Simulation summary

[PET-OMAD-S (machine-learned potential)] Zr2Ti2As4TeSe3 (space group C2): polycrystalline transverse sound velocity = 2.985 km s⁻¹, Debye temperature Θ_D from the average sound velocity = 366.4 K
[PET-OMat-S (machine-learned potential)] MnFePd4Al8 (space group P2/m): polycrystalline transverse sound velocity = 3.118 km s⁻¹, Debye temperature Θ_D from the average sound velocity = 420.3 K
[DFT-r2SCAN] MgY2Zn2Cd2 (space group C2/m): polycrystalline transverse sound velocity = 2.163 km s⁻¹, Debye temperature Θ_D from the average sound velocity = 256.8 K
[PET-OMAD-S (machine-learned potential)] TiNb5Rh4Cu4Al2 (space group Fmm2): polycrystalline transverse sound velocity = 2.318 km s⁻¹, Debye temperature Θ_D from the average sound velocity = 317.7 K
[PET-MAD-S 1.6 (machine-learned potential)] Li3Lu3Se5S (space group Cm): polycrystalline transverse sound velocity = 2.247 km s⁻¹, Debye temperature Θ_D from the average sound velocity = 265.9 K
[PET-MAD-S 1.6 (machine-learned potential)] Sc5CuSe2S6 (space group R3m): polycrystalline transverse sound velocity = 2.707 km s⁻¹, Debye temperature Θ_D from the average sound velocity = 323.5 K
[DFT-r2SCAN] Sc2Zr2Se3S3 (space group Pm): polycrystalline transverse sound velocity = 2.942 km s⁻¹, Debye temperature Θ_D from the average sound velocity = 338.9 K
[PET-MAD-S 1.6 (machine-learned potential)] Mg2CdY3Cu3 (space group Amm2): polycrystalline transverse sound velocity = 2.208 km s⁻¹, Debye temperature Θ_D from the average sound velocity = 265.9 K